Calculated properties

## SrHfZn$_2$Cd$_2$Sb$_4$ (space group No. 10)
PBE results
DOS near E$_F$ (about ±0.4 eV): 0.372 states/eV per atom

## hP12-WB2 (space group P63/mmc), neutral O interstitial, 48-atom cell
PBE results
DOS near E$_F$ (about ±0.4 eV): 0.274 states/eV per atom

## SrHfP$_2$ (strontium hafnium phosphide) (space group No. 166)
PBEsol results
DOS near E$_F$ (about ±0.4 eV): 0.175 states/eV per atom

## CaCuO$_2$ (calcium copper oxide) (space group No. 123), silver-for-copper substitution, dopant: Ag, 25%
r2SCAN results
DOS near E$_F$ (about ±0.4 eV): 0.168 states/eV per atom

## Ti2VCN2 (space group P-3m1), Nb substituting for V, 1 in 4
PBE results
DOS near E$_F$ (about ±0.4 eV): 0.464 states/eV per atom
spin polarisation in the vicinity of the Fermi level: 1.09 %
total spin moment m$_s$ of the cell: 0.223 Bohr magnetons
largest on-site spin moment: 0.079 Bohr magnetons

## HfTe2 (space group P-3m1), neutral Hf vacancy, 27-atom cell
PBE results
DOS near E$_F$ (about ±0.4 eV): 0.379 states/eV per atom

## W$_2$Re$_2$S$_7$Se (space group No. 6)
optB88-vdW results
DOS near E$_F$ (about ±0.4 eV): 0.389 states/eV per atom

## D023 HfAl3 (space group I4/mmm)
LAK results
remark: doubtful
DOS near E$_F$ (about ±0.4 eV): 0.226 states/eV per atom

## HfNbO8W2 (space group Pmmm, No. 47)
PBEsol results
DOS near E$_F$ (about ±0.4 eV): 0.489 states/eV per atom

## TaNb$_3$AsP$_3$ (space group No. 8)
PBE results
DOS near E$_F$ (about ±0.4 eV): 0.260 states/eV per atom
formation energy referenced to the Cm phases of Nb$_4$AsP$_3$ and Ta$_4$AsP$_3$: -0.201 meV per atom

## HfTiSi$_4$ (hafnium titanium silicide) (space group No. 6)
PBEsol results
DOS near E$_F$ (about ±0.4 eV): 0.282 states/eV per atom

## CoNiSi4 (space group P4/mmm), neutral Si-on-Ni antisite, 24-atom cell
RPBE results
DOS near E$_F$ (about ±0.4 eV): 0.245 states/eV per atom

## Sr2TiTaO6 (space group I4/m)
PBE results
DOS near E$_F$ (about ±0.4 eV): 0.211 states/eV per atom

## layered perovskite Sr$_2$VO$_4$
PBEsol results
DOS near E$_F$ (about ±0.4 eV): 0.297 states/eV per atom
spin polarisation in the vicinity of the Fermi level: 69.41 %
largest on-site spin moment: 0.595 Bohr magnetons

## Ti-Mo-Al compound TiMoAl$_6$ (space group No. 12), cadmium-for-aluminum substitution (next to 8 Al, 3 Mo and 1 Ti), 1 out of 18
MS2 results
DOS near E$_F$ (about ±0.4 eV): 0.292 states/eV per atom

## Pt-Ag-Cu-In compound PtAgCuIn (space group No. 47)
r2SCAN results
DOS near E$_F$ (about ±0.4 eV): 0.340 states/eV per atom

## copper (Cu)
PBE results
DOS near E$_F$ (about ±0.4 eV): 0.284 states/eV per atom

## Li$_2$AuP (lithium gold phosphide) (space group No. 194)
r2SCAN+SOC results
DOS near E$_F$ (about ±0.4 eV): 0.074 states/eV per atom

## Au-Sn compound Au$_5$Sn (space group No. 155), neutral missing gold atom (next to 10 Au and 2 Sn), periodic cell with 24 atoms
PBE results
remark: doubtful: the k-mesh, or the interpolation on it, may be too coarse
DOS near E$_F$ (about ±0.4 eV): 0.302 states/eV per atom

## SnGeSe$_4$ (space group No. 164), neutral missing selenium atom (next to 3 Ge), periodic cell with 24 atoms
PBE+D3(BJ) results
DOS near E$_F$ (about ±0.4 eV): 0.289 states/eV per atom

## Ru$_2$Cl$_3$Br$_3$ (space group No. 38)
LDA results
remark: doubtful
DOS near E$_F$ (about ±0.4 eV): 0.595 states/eV per atom

## W$_2$MoNbS$_8$ (tungsten molybdenum niobium sulfide) (space group No. 187)
PBE+D3(BJ) results
DOS near E$_F$ (about ±0.4 eV): 0.189 states/eV per atom

## TiNbC2 (space group R-3m), Ta substituting for Nb, 1 in 7
rSCAN results
DOS near E$_F$ (about ±0.4 eV): 0.297 states/eV per atom

## RuIr$_3$O$_8$ (ruthenium iridium oxide) (space group No. 65), neutral ruthenium-on-iridium antisite defect (site 1 of 2), periodic cell with 24 atoms
PBE results
DOS near E$_F$ (about ±0.4 eV): 0.509 states/eV per atom